DFT results

compound, case, method, remark, result
gas-phase ligand exchange between WH2Br3 and AlH3 to form WH3Br2 and AlH2Br, -, r²SCAN-D4//ωB97X-D3(BJ), not checked against measurements; strong spin-orbit coupling is left out, ΔH of reaction at 298 K -43.7 kJ mol⁻¹
reaction of Ta(CH3)3Cl2 with CH3SH to form Ta(CH3S)(CH3)3Cl and HCl in the gas phase, -, r²SCAN-D4//ωB97X-D3(BJ), the same calculation in ωB97M-V missed its lab check on transition metals' reaction enthalpies, ΔH of reaction at 298 K 63.5 kJ mol⁻¹
gas-phase ligand exchange (hfac)Ir(CO)2 + N2H4 → Ir(NH2NH)(CO)2 + hfacH, "Hhfac: hexafluoroacetylacetone (enol), hfac: hexafluoroacetylacetonate", r²SCAN-D4//ωB97X-D3(BJ), the same calculation in ωB97M-V missed its lab check on transition metals' reaction enthalpies, ΔH of reaction at 298 K 73.3 kJ mol⁻¹
gas-phase ligand exchange between WH3F3 and AlH3 to form WH4F2 and AlH2F, -, ωB97M-V//ωB97X-D3(BJ), not checked against measurements, ΔH of reaction at 298 K -64.5 kJ mol⁻¹; Gibbs free energy of reaction at 100 °C and 1 bar -66.7 kJ mol⁻¹; Gibbs free energy of reaction at 200 °C and 1 bar -67.2 kJ mol⁻¹; Gibbs free energy of reaction at 300 °C and 1 bar -67.7 kJ mol⁻¹; Gibbs free energy of reaction at 400 °C and 1 bar -68.1 kJ mol⁻¹